Simulation summary

α-quartz SiO2 (space group P3221), C on O's site, net spin 1 μB at charge -1 and 0 μB at charge -2 by HISS (remark: one vibration describes it poorly; such values missed their lab check) -> Huang-Rhys parameter for charge state -1, from the relaxed geometry of charge state -2 23, effective phonon energy ħΩ in charge state -1, along the -1/-2 configuration coordinate 78 meV, Huang-Rhys parameter for charge state -2, from the relaxed geometry of charge state -1 35, effective phonon energy ħΩ in charge state -2, along the -1/-2 configuration coordinate 64 meV, luminescence band width at 0 K for capture of a hole by the defect with charge -2 0.55 eV
m-hafnia, native O interstitial (O_i), total spin moment of 1 μB in the +1 charge state and 0 μB in the 0 charge state by HISS (remark: one vibration describes it poorly; such values missed their lab check) -> Huang-Rhys parameter for charge state +1, from the relaxed geometry of charge state 0 55, effective phonon energy ħΩ in charge state +1, along the +1/0 configuration coordinate 25 meV, Huang-Rhys parameter for charge state 0, from the relaxed geometry of charge state +1 58, effective phonon energy ħΩ in charge state 0, along the +1/0 configuration coordinate 30 meV, spectral width of the emission at T = 0 K (e⁻ capture, initial q = +1) 0.42 eV